Simulation summary

When Cr3MoFe2 [Amm2] is calculated with PBEsol, the theoretical band gap is 0.00 eV.
When Mo substituting for Ti in Ti2NbSn [P4/mmm] (1 in 16) is calculated with PET-OMat-S (machine-learned potential), the substitution energy is 0.52 eV.
We ran PBEsol+DMFT on MoCoNi [P3m1] and found that its largest lasting moment of a d shell in the paramagnet is 0.428 μB, its largest instantaneous moment of a d shell is 1.749 μB and its mass enhancement of the quasiparticles is 1.664.
We ran r²SCAN on a Bi-on-Te substitution in monoclinic ordered GeS0.5Se0.25Te0.25 [No. 9] (1 of 4 replaced) (remark: doubtful: it includes the strain energy of another functional's geometry) and found that its substitution energy is 1.21 eV.
When a (100)-oriented surface of tetragonal ClNTh [No. 129] (slab thickness = 12.1 Å) is calculated with optPBE-vdW, the electron affinity is 2.37 eV.
When Rh substituting for Mg in MgC2 [P42/mnm] (1 in 16) is calculated with PBEsol+SOC, the net spin moment of the cell is 0.994 μB, the largest spin moment on one atom is 0.730 μB and the largest orbital moment on one atom, in size is 0.098 μB.
We ran EAM (force field) on hexagonal Ag7Pt2 [No. 189] and found that its volume is 16.5 Å³ per atom.
We ran MS-PBEl on monoclinic Ga3Mg2Pd2 [No. 12] and found that its density of states within about 0.2 eV of the Fermi level is 0.259 states/eV per atom.
We ran r²SCAN on monoclinic ordered MgTa2Se1.5S2.5 [No. 6] and found that its mean electron effective mass is 0.69 electron masses.
We ran HISS on the neutral Te self-interstitial in rhombohedral As3La8PtTe4 [No. 166] (supercell of 32 atoms) and found that its density of states within about 0.4 eV of the Fermi level is 0.406 states/eV per atom.
We ran MN12-SX on wolframite-type O4ScTa [No. 13] and found that its theoretical widest gap near the Fermi level is 6.069 eV and its theoretical gap between filled and empty levels is 6.069 eV.
We ran r²SCAN on the (11-20) surface of TaNb2WC4 [R3m] (4.7 Å film) and found that its surface energy is 3.18 J/m².
We ran SevenNet-l3i5 (machine-learned potential) on a Co-on-Ge substitution in A15 GeNb3 (1 of 8 replaced) and found that its substitution energy is 0.62 eV.
When a neutral Rh-on-Mo antisite in MoRh2 [Cmcm] (36-atom cell) is calculated with HSE06, the density of states within about 0.4 eV of the Fermi level is 0.559 states/eV per atom.
We ran LDA on InAlS2 [C2/m] and found that its density of states within about 0.4 eV of the Fermi level is 0.082 states/eV per atom.
When a (0001)-oriented surface of hexagonal Ni3Sn [No. 194] (slab thickness = 4.2 Å) is calculated with r²SCAN, the work function is 4.70 eV.
We ran HISS+SOC on the (010) surface of SrPt2InSb [P21/m] (6.8 Å film) (remark: doubtful: it includes the strain energy of another functional's geometry) and found that its surface energy is 0.92 J/m².
When trigonal Rb3SeTe2 [No. 143] is calculated with SevenNet-0+D3(BJ) (machine-learned potential) (remark: doubtful: it relaxed to a cell whose proportions differ from the given one's by over 8%), the bulk modulus is 20 GPa.
We ran HSE06 on a Sb-on-Bi substitution in orthorhombic BiNbTi6 [No. 38] (1 of 4 replaced) (remark: doubtful: it includes the strain energy of another functional's geometry) and found that its substitution energy is -0.97 eV.
We ran HISS on a neutral Cu vacancy defect in tetragonal Al3CuNi4 [No. 123] (supercell of 32 atoms) and found that its density of states within about 0.4 eV of the Fermi level is 0.290 states/eV per atom.
When a neutral Pt antisite on the vanadium site in rhombohedral Hf2PtV3 [No. 166] (supercell of 24 atoms) is calculated with r²SCAN, the density of states within about 0.4 eV of the Fermi level is 0.848 states/eV per atom.
When Cr substituting for Ag in delafossite AgAlO2 [R-3m] (7.69% Cr) is calculated with AM05, the net spin moment of the cell is 5 μB and the largest spin moment on one atom is 4.088 μB.
When a neutral Zn antisite on the Ni site (site 1 of 2) in monoclinic Ni4O5Zn [No. 12] (supercell of 30 atoms) is calculated with HSE12s (remark: not the ground state), the theoretical widest gap near the Fermi level is 3.871 eV, the theoretical gap between filled and empty levels is 3.871 eV, the net spin moment of the cell is 22 μB and the largest spin moment on one atom is 1.803 μB.
We ran LDA on a 2D slab of Br2PtSe2 and found that its ionization potential is 6.10 eV.
We ran HSE06 on a (11-20)-oriented surface of rhombohedral Cu3Ni2Ru2 [No. 160] (slab thickness = 6.4 Å) and found that its net magnetic moment is 0.60 μB per atom.
When the (001) surface of NbNi2 [Cmcm] (11.0 Å film) is calculated with HSEsol, the density of states within about 0.2 eV of the Fermi level is 0.435 states/eV per atom.
When Al substituting for Ta in Ba2BiTaO6 [R-3] (1 in 4) is calculated with PET-OMat-S (machine-learned potential), the substitution energy is 3.99 eV.
We ran LDA on the (100) surface of HfVO4 [Pmmm] (7.7 Å film) (remark: doubtful: it includes the strain energy of another functional's geometry) and found that its surface energy is 1.88 J/m².
When a (11-20)-oriented surface of monoclinic AuPd2Pt [No. 12] (slab thickness = 4.2 Å) is calculated with r²SCAN, the surface energy is 1.77 J/m².
When FeBiO4 [I41md] is calculated with PBEsol, the volume is 12.3 Å³ per atom.
When Nb4Pd4SiGe3 [Pm] is calculated with PET-OMat-S (machine-learned potential), the bulk modulus is 179 GPa.
We ran PBEsol on Nb substituting for V in ScV2B6 [P6/mmm] (1 in 12) and found that its density of states within about 0.4 eV of the Fermi level is 0.309 states/eV per atom.